First-principles data

At the DFT-PBE level, a sheet of SnMgO2 shows an electron affinity of 2.81 eV. At the DFT-PBE level, a 2D slab of In4SSe2Te3 (remark: doubtful) shows an electron affinity of 4.23 eV. According to DFT-PBE, a 2D slab of ScTeCl has an electron affinity of 4.97 eV. According to DFT-r2SCAN, a 2D slab of TiSnS4 has an electron affinity of 6.38 eV. According to DFT-PBE, a 2D slab of In2SeS (remark: doubtful) has an electron affinity of 4.72 eV. At the HSEsol level, a 2D slab of Ge2S3Se (remark: doubtful: the step to a band edge, which was taken from another method's bands, may not hold here) shows an electron affinity of 5.52 eV. According to DFT-PBE, a sheet of ZrS2 (+2% biaxial strain in its plane) has an electron affinity of 5.18 eV. At the HSE06@PBE level, a 2D slab of yttrium(III) selenide shows an electron affinity of 4.20 eV. According to PBE+D4, a 2D slab of gallium(II) sulfide has an electron affinity of 3.69 eV. At the HSE06@PBE level, a 2D slab of SnSSe (uniaxially strained by +2.4% along a shortest lattice vector, transverse dimensions unchanged) (remark: doubtful) shows an electron affinity of 5.35 eV. According to optB88-vdW, a 2D slab of Mo2SeTe3 (uniaxial strain of +1% in the sheet plane, transverse to the shortest primitive vector) (remark: doubtful) has an electron affinity of 3.85 eV. At the DFT-PBEsol level, a 2D slab of SbScSeTe2 (remark: doubtful) shows an electron affinity of 3.51 eV.